First-principles data

r²SCAN predicts that Ba₃CaO₁₂Ti₄ in Im3̄m has an energy of formation of -3.4 eV per atom.
r²SCAN predicts that Ca4Al2Sb2Se3 in P-3m1 has a volume of 27 Å³ per atom.
r²SCAN gives interstitial He in Al₁₄AuPt₃Ti₂ in I4mm (remark: in a cell of 40 atoms) a binding energy of one added He atom of -1.13 eV and a volume that one added He atom takes up of 4.0 Å³.
r²SCAN gives B₁₂Nb₁₁OW in Pm (without spin polarization) a volume of 11 Å³ per atom.
r²SCAN predicts that BaPtAu4 in P6/mmm has an energy of formation of -0.5 eV per atom.
r2SCAN+U gives HgMn₄O₂₄Te₄Y₂(001) surface in P1̄ (on: anion) an adsorption energy of H on an anion of -1.30 eV.
r2SCAN+rVV10 gives SbSCl in R3m a volume of 27 Å³ per atom.
HSEsol gives Zn15PdSn8O32 in C2/m a computed band gap of 1.5 eV.